Computed values

TiPt2Al, (110) slab, thickness ~8 Å, Ga replacing the outermost Al atoms / hybrid DFT (HSE06) / calculated band gap 0.0 eV
TiRuFeGe (F-43m, no. 216), neutral missing titanium atom (VTi), 32-atom supercell / DFT (r2SCAN) (remark: doubtful) / net spin magnetization integrated over the cell 4.094 μB / largest atomic spin magnetic moment 2.039 μB
Ta2Mo2S5Se3 (P3m1), neutral S-on-Se antisite (site 2 of 3), 48-atom cell, from the pure elements / r2SCAN+D3(BJ) / E_form -0.4 eV
ScNbRuRh (F-43m, no. 216) / hybrid DFT (HSE06) / electronic DOS in a window of about ±0.4 eV centered on the Fermi energy 0.670 states/eV per atom